Task: estimate the r2SCAN+rVV10 result for orthorhombic SrAgScTe3 (space group No. 63).
Answer: Te 5p electron count per atom (filled states) 4.9 and barycentre of the filled part of the Te 5p band referenced to the valence band edge Ev -2.68 eV